{"compound": "BaVS₃ (barium vanadium sulfide)", "space_group": "C222₁, no. 20", "system": "(110) surface plane, thickness t = 11.4 Å", "method": "r2SCAN", "nearest-neighbor distance averaged over all atoms [Å]": 2.423, "geometric slab thickness excluding atomic radii [Å]": 10.49, "minimum nearest-neighbour distance [Å]": 2.109}
{"compound": "Cs₃F₂Cl", "space_group": "P-3m1, no. 164", "system": "(10-10) surface plane, thickness t = 11.4 Å", "method": "TM", "remark": "doubtful: it includes the strain energy of another functional's geometry", "specific surface energy [J/m2]": 0.36}